{"compound": "wurtzite AlN", "space_group": "P63mc", "system": "Ca on Al's site, charge 0, spin 1/2, about Cs symmetry, nucleus: Al with 4 N at 1.88 to 1.90 Å, 3.28 Å from the atom with the most spin, mean of 2 alike", "method": "PBEsol on HSE06 geometries", "remark": "the isotropic part lacks core polarization", "²⁷Al isotropic hyperfine coupling constant [MHz]": -0.34, "²⁷Al dipolar hyperfine coupling b (A_∥ = a_iso + 2b) [MHz]": 0.38}